Crystal	Symmetry	System	Method	Remark	Result
amorphous Si3N4 surface with 4.3 NH2 nm⁻² and 4.3 NH nm⁻²	-	reaction [C4H10N]H* + Hf(NMe2)4 → [C4H10N]Hf(NMe2)3* + HNMe2 (Hf(NMe2)4 = tetrakis(dimethylamido)hafnium) at a full inhibitor layer of butylamine (bound by BuNH2 → C4H11N*; 1.7 per nm²), 1.16 nm² cell, gas at 10 Pa	transition-state theory on r²SCAN+rVV10	not checked against measurements; an unconfirmed saddle; its edge-sharing tetrahedra may be unusually reactive; one patch of a glass that a learned potential made; other bonds change too; the slab has a lower form; with estimated vibrations	log10(net TOF / s⁻¹) at 150 °C, without competing reactions -2.8; log10(net TOF / s⁻¹) at 250 °C, without competing reactions -3.6; log10(net TOF / s⁻¹) at 350 °C, without competing reactions -4.2
clean Ru(0001) surface	-	(1-ethyl-1,4-cyclohexadiene)(ethylbenzene)ruthenium adsorbed on a full inhibitor layer of aniline (bound by aniline → C6H6N* + ½ H2; 1.9 per nm²), 1.57 nm² cell, gas at 10 Pa	transition-state theory on r²SCAN+rVV10	not checked against measurements; with estimated vibrations	log₁₀ of the equilibrium fractional surface coverage of the undissociated molecule at 250 °C, reactions excluded -4.9
an isolated pair of neutral K and Te atoms	-	lowest electronic state found, relative to the separate atoms	scalar-relativistic PBE0	not checked against measurements	interaction energy at a separation of 2 Å 3.755 eV; interaction energy at a separation of 2.2 Å 0.861 eV; interaction energy at a separation of 2.4 Å -0.694 eV; interaction energy at a separation of 2.6 Å -1.481 eV
wurtzite zinc oxide	P63mc	phosphorus incorporated on the oxygen sublattice, neutral, 1 unpaired electron, averaged over directions	r²SCAN + T-matrix and Boltzmann transport	this method missed its lab check; leaves out scattering by the defect's spin or reorientation; the change in the bonds probably reaches beyond the atoms calculated	κph (T = 300 K, n_def = 1 × 10¹⁷ cm⁻³) 48.0 W/m·K; lattice component of the thermal conductivity at 300 K with 1 × 10¹⁸ defects per cm³ 47.5 W/m·K; lattice heat conductivity for 1 × 10¹⁹ defects per cubic centimeter at 300 K 43.6 W/m·K; lattice thermal conductivity (LTC) with 1 × 10^20 defects/cm^3 at T = 300 K 28.5 W/m·K; phonon thermal conductivity at 300 K and a defect density of 1 × 10²¹ cm⁻³ 10.6 W/m·K
hydroxylated monoclinic ZrO2(-111), with 4.5 bridging OH per nm²	-	reaction O-H* + RuCpEt(CO)2 → O-RuEt(CO)2* + CpH (RuCpEt(CO)2 = dicarbonyl(cyclopentadienyl)(ethyl)ruthenium), 1.33 nm² cell	ωB97M-V//r²SCAN+rVV10	r2SCAN+rVV10 missed its lab check on barriers	ETS − EIS, with the adsorbed state as initial state (IS) 1.76 eV; apparent barrier (transition state vs. separated reactants) 0.80 eV
amorphous SiO2 with a surface OH density of 4.1 nm⁻²	-	band of the antisymmetric Si-O stretch of O bonded to two Si (the higher in wavenumber of 2 such; one mode per cell) at the reacting site after the step O-H* + O-SiCl3* → (O)2SiCl2* + HCl (earlier: SiCl4 binds at O-H and loses Cl as HCl), 1.5 nm² cell	DFT (PBEsol)	not checked against measurements; one small patch, and a learned potential made the glass; the product may have lower forms	per-cell infrared absorption intensity for light polarized normal to the surface 260 km/mol
elementary step CH3CCH* → CH2CCH* + H* on the N-terminated (10-11) surface of ε-phase TaN	-	-	rev-vdW-DF2	-	C-H separation at the saddle point for the dissociating bond 1.61 Å; modulus of the imaginary harmonic frequency of the transition structure on a rigid slab 956 1/cm; Bader charge on the adsorbate in the transition state (net) -1.60 e; ΔZPE‡ (forward) -0.14 eV
isolated Be⁰–As⁰ atom pair	-	lowest electronic state found, head-on collision, by centre-of-mass energy	scalar-relativistic MP2	not checked against measurements	distance of closest approach r0 at E = 1000 eV 0.3123 Å; distance of closest approach r0 at E = 3000 eV 0.1878 Å
F–H bond scission in adsorbed HF to give adatoms on carbon-precovered Mo(110) (11.6 C atoms/nm²)	-	1.12 nm² cell	harmonic transition-state theory on RPBE//rev-vdW-DF2	the surface itself rearranges; the layer rearranges into a lower form than its reference; an adsorbed state may be short-lived; the layer has a lower arrangement that the search missed; counts from the reactant's rearranged layer; the search may have missed a lower arrangement of the layer; may include a further rebuilding of the surface	lg(k_fwd/s⁻¹) at 200 °C 7.9; lg(k_fwd/s⁻¹) at 300 °C 8.7; lg(k_fwd/s⁻¹) at 400 °C 9.3
amorphous In-Zn-O with In:Zn = 5:1	-	In atom (with a share of the trapped electrons; neighbours O at 2.12, 2.15, 2.22 and 2.23 Å; nearest metal In at 3.11 Å; 2.85 Å from the defect) at interstitial H (charge -1; as a hydroxyl; nearest metals In at 2.6 Å, In at 2.7 Å, In at 2.8 Å, In at 2.9 Å and In at 2.9 Å)	DFT (r2SCAN)	such values missed their lab check, which had only other elements; a learned potential made the glass; it may ionize in a larger cell; metals trap two of the electrons, and in HSE06 such forms are almost never as stable as charge +1; includes a lasting rearrangement of the glass	¹¹⁵In C_Q 190 MHz; EFG asymmetry parameter η 0.86
amorphous InGaZnO4	-	O atom (bonded to 3 In and 1 Zn; 3.37 Å from the defect) at an O vacancy (charge +2; the missing O was bonded to 3 In and 1 Ga; nearest metals Ga at 2.1 Å, In at 2.3 Å, In at 2.4 Å, In at 2.5 Å and Zn at 3.1 Å)	DFT (r2SCAN)	such values missed their lab check; a learned potential made the glass; includes a lasting rearrangement of the glass	¹⁷O quadrupolar coupling constant C_Q -3.57 MHz; EFG asymmetry parameter η 0.43
reaction SiH2CH2CHCH2* → CH2CHCH2* + SiH2* on Ni-terminated δ-Ni2Si(100) (axes b < a < c)	-	-	harmonic transition-state theory on RPBE//rev-vdW-DF2	-	lg(k_fwd/s⁻¹) at 200 °C 0.8; lg(k_fwd/s⁻¹) at 300 °C 3.0; lg(k_fwd/s⁻¹) at 400 °C 4.6; log10 kb (s⁻¹ per site, unit coverages) at 300 °C 5.5
wurtzite AlN with Lu on 33.3% of the cation sites	-	(0001) film at +1% biaxial strain, one quasi-random Al32Lu16N48 cell	r²SCAN+rVV10	-	effective coordination number of aluminum 3.9; mean bond length around Al 1.924 Å; effective coordination number of lutetium 4.1; mean bond length around Lu 2.176 Å; effective coordination number of nitrogen 3.6; mean bond length around N 1.970 Å
gas-phase bond cleavage in LuCl3⁻ yielding LuCl2 + Cl⁻	-	-	ωB97M-V//ωB97X-D3(BJ)	not checked against measurements	D(0 K) 3.10 eV
amorphous In-Ga-Zn-O (In:Ga:Zn = 1:1:4)	-	O atom (bonded to 2 Ga and 1 Zn; 2.61 Å from the defect) at interstitial H (charge -1; as H on metal; nearest metals Ga at 1.6 Å, Zn at 2.6 Å, Zn at 2.9 Å, Zn at 3.0 Å and Zn at 3.0 Å)	LAK on r²SCAN geometries	such values missed their lab check; a learned potential made the glass; usually not the lowest form at this charge	¹⁷O quadrupolar coupling constant C_Q 5.64 MHz
vacancy-compensated Ca-doped Pca2₁ ZrO2, Ca on 3.12% of cation sites and vacancies on 1.56% of O sites	-	(111) film at -2% biaxial strain, one quasi-random Zr31CaO63 cell, uniform polarization reversal with oxygen crossing the cation planes, through Pbcm	r²SCAN+rVV10	this method missed its lab check; real films switch at far lower fields	ideal coercive field from the steepest point of the switching energy profile, forward 13.3 MV/cm; intrinsic switching field from the maximum slope of the energy path, backward 14.3 MV/cm
aniline adsorbed on bare rutile TiO2(110)	-	coverage 0.87 per nm², intact	r²SCAN+rVV10	-	surface deformation energy 0.27 eV; adsorbate distortion energy 0.05 eV; interaction energy (E_int) of the distorted fragments, adsorbate and surface -2.09 eV; nonlocal dispersion component of E_ads -0.52 eV
vacant O site in amorphous In–Ga–Zn oxide (In:Ga:Zn = 4:2:3)	-	168-atom sample no. 6	HSE06 (relaxed in HSE06)	a learned potential made the glass; not checked against measurements; corrected for the glass's own relaxation	activation energy for long-range migration out of the deepest trap site, charge +2 1.25 eV
amorphous In-Ga-Zn-O (In:Ga:Zn = 1:1:2)	-	O atom (bonded to 3 Zn; to 4 Zn without the defect; 2.59 Å from the defect) at an O vacancy holding one H (charge +1; as H on metal; the missing O was bonded to 1 In, 1 Ga and 2 Zn; nearest metals Zn at 1.9 Å, Ga at 1.9 Å, In at 2.2 Å, Zn at 2.4 Å and In at 3.4 Å)	LAK on r²SCAN geometries	such values missed their lab check; a learned potential made the glass	¹⁷O quadrupolar coupling constant C_Q 2.74 MHz
copper	Fm-3m	B at a vacancy trap site, B next to 12 Cu, including the vacancy's formation, B taken from B2H6 with release of H2	r²SCAN+rVV10 on rescaled r²SCAN geometries	not checked against measurements	heat of solution without zero-point correction 1.79 eV; E_sol incl. r2SCAN ZPE 1.37 eV
amorphous In-Ga-Zn-O (In:Ga:Zn = 1:2:1)	-	Ga atom (neighbours O at 1.82, 1.85 and 1.86 Å; H at 1.65 Å; nearest metal Ga at 2.98 Å; 1.65 Å from the defect) at an O vacancy holding one H (charge +1; as H on metal; the missing O was bonded to 1 In and 2 Ga; nearest metals Ga at 1.8 Å, In at 1.9 Å, Ga at 2.2 Å, Ga at 3.6 Å and Ga at 3.7 Å)	r²SCAN ΔSCF	not checked against measurements; a learned potential made the glass; includes a lasting rearrangement of the glass; without the cell's charged background, about 0.2 eV higher per unit of positive charge	Ga 2p core-level binding energy shift relative to the Ga average in the defect-free film -0.01 eV
F-43m 3C-SiC with 1.56% Te occupancy of the C site (7.6×10²⁰ cm⁻³)	-	periodic array of neutral dopants, at the undoped r2SCAN lattice, no spin-orbit coupling	TASK on r²SCAN geometries	the same calculation in HSE06 missed its lab check	calculated energy gap change due to doping, between the band edges of host character -0.193 eV
MoSi2(10-11) surface reaction CH3NH* → CH3N* + H* (hexagonal crystal structure, Si-terminated slab)	-	-	harmonic transition-state theory on r²SCAN+rVV10//rev-vdW-DF2	the same calculation in rev-vdW-DF2 missed its lab check on barriers	lg(k_fwd/s⁻¹) at 200 °C 1.0; lg(k_fwd/s⁻¹) at 300 °C 3.2; lg(k_fwd/s⁻¹) at 400 °C 4.8; log10 kb (s⁻¹ per site, unit coverages) at 300 °C 3.1
amorphous Al2O3 with 7.2 OH per nm²	-	reaction O-H* + MoO2Cl2 → O-MoO2Cl* + HCl at a full inhibitor layer of aniline (bound by aniline + OH* → C6H6N* + H2O; 4.5 per nm²), 1.11 nm² cell	r²SCAN+rVV10	an unconfirmed saddle; one patch of a glass that a learned potential made; the slab has a lower form	QTAIM charge of the reacting O atom at the transition state -1.59 e; QTAIM charge of the reacting H atom at the transition state 0.40 e; QTAIM charge of the reacting Mo atom at the transition state 2.47 e; QTAIM charge of the reacting Cl atom at the transition state -0.37 e
ferroelectric orthorhombic hafnium oxide	-	tungsten interstitial, in the lowest form on its migration path	hybrid DFT (HSE06)	not checked against measurements	lowest eigenvalue of the elastic dipole tensor in charge state +2, with the Fermi level at the VBM (positive for lattice expansion) 14.9 eV; P2 (principal elastic dipole components ordered P1 ≤ P2 ≤ P3, positive = expansive), q = +2, EF = E_VBM 23.9 eV; highest elastic dipole principal value for the defect with charge +2, Fermi level at the top of the valence band (expansion positive) 28.5 eV
aqueous HF/acetic acid etch step that breaks the Ge-Si bond of the SiGe model cluster Ge(SiH3)(OH)2-SiH3	-	3 further explicit waters, etchant at 1 mol/L, its parts already together, an alternative to the lowest path found, associative path	LC-ωPBE-D3(BJ)/SMD//B3LYP-D4	this method missed its lab check; rough, as a constrained structure stands in for a saddle; ωB97M-V's barriers for Ge and SiGe are far above those from measured etch rates	Gibbs free energy barrier at 25 °C (largest rise from the reactants or any preceding minimum) 158.5 kJ mol⁻¹
the transition state of the gas-phase reaction WF6 + Si(OH)(NH2)3 → W(OSi(NH2)3)F5 + HF	-	singlet path; second reactant: a molecular model of a silanol on nitride; surface modeled: silicon nitride	ωB97X-D3(BJ)	-	W-F distance (breaking bond) 2.24 Å; Mayer bond order of the breaking W–F bond 0.45; H-O distance (breaking bond) 1.28 Å; Mayer bond order of the breaking H–O bond 0.33; d(W–O) of the forming bond 1.97 Å; Mayer bond index for the forming W-O bond 0.90
cleavage of the Si–O bond of the borosilicate glass model cluster SiF3-OB(OH)3⁻ by aqueous HF	-	3 further explicit waters, etchant at 1 mol/L, associative path	ωB97M-V/SMD//B3LYP-D4	this method missed its lab check	Gibbs free energy barrier at 25 °C (largest rise from the reactants or any preceding minimum) 23.5 kJ mol⁻¹; log10 of the Eyring rate constant per bond (s⁻¹) at 25 °C and 1 M etchant 8.7
first transition state in the aqueous cleavage of the Sn-O bond of Sn(CH3)(OH)2-OSn(OH)2CH3 (a cluster model of a tin-oxo resist) by HF with H3O⁺	-	3 further explicit waters, etchant at 1 mol/L, its parts already together, a path on which the metal first binds the new group; at this point: Sn-F forms	ωB97M-V/SMD//B3LYP-D4	-	bond order (Wiberg) of the Sn–O linkage to the departing fragment 0.48; IAO-derived charge of the tin center 1.89 e; IAO charge q(O) of the leaving atom -0.85 e; WBI(Sn–F, forming) 0.08
wurtzite GaN with Y on 8.33% of the cation sites	-	(0001) film at +2% biaxial strain, one quasi-random Ga44Y4N48 cell	r²SCAN+rVV10	not checked against measurements	electromechanical coupling factor kt² 5.8 %
organosilicate glass (SiCOH) with two methyl groups to three Si (modelled as Si27C18O45H54)	-	reaction Si-CH3 + H2S → Si-SH + CH4 of one molecule with one Si-CH3 bond, at one 1.84 Å bond picked for a low transition state, with the attacked Si bonded to 3 O and 1 C, and the leaving C to 3 H and 1 Si at angles of 109°, 112° and 112° to the bond	rev-vdW-DF2 on r²SCAN+rVV10 geometries	not checked against measurements; the glass is a bond-switching model	energy of the molecular precursor state relative to the gas-phase molecule plus the empty glass -0.23 eV
TaO(OH)3(H2O)2(aq) + H⁺ + H2PO2⁻ = Ta(H2PO2)(OH)4(H2O)(aq) + H2O	-	ligand, in any protonation state: hypophosphite	ωB97M-V/SMD//B3LYP-D4 with no outer waters and a literature proton hydration energy	not checked against measurements, and ωB97M-V/SMD's mean absolute error on binding constants is 8.1 log units	log_10 K (25 °C) 9.8; ΔrG⦵(25 °C) -56.1 kJ mol⁻¹